Meep, on r2SCAN+D4 with the gap of HSE06 run on orthorhombic CdSb2Se2S2 (space group Pnma) finished: 365 nm extinction ratio as a wire-grid polarizer = 36.8 dB, 365 nm transmittance as a wire-grid polarizer = 63 %
r²SCAN run on Ba3PdSi (space group R3) finished: ΔE_f = -0.44 eV/atom
HSE run on orthorhombic K3BaPr4CuSeS8 (space group Pmm2) (remark: 4f levels left out) finished: theoretical energy band gap = 0.95 eV
r2SCAN+U run on rhombohedral Cu4CoTa3O12 (space group R3) finished: modulus of elasticity in shear = 87.7 GPa, Young's modulus E = 228 GPa
G0W0 with spin-orbit coupling run on tetragonal RbBa2GeO4F (space group I4/mcm) finished: theoretical energy band gap = 6.57 eV
r2SCAN, of the electrons alone, at long wavelengths run on La2O2(O2) (space group P-1) finished: birefringence = 0.132, refr. index = 1.908
r²SCAN run on Lu2Sc2C3 (space group I213), temperature: 600, carriers: holes, doping: 19 finished: longitudinal modulus used as AMSET input = 162 GPa
GGA-PBEsol run on monoclinic Sr3Nb4O8Te (space group P2_1/m) finished: ΔE_f = -2.60 eV/atom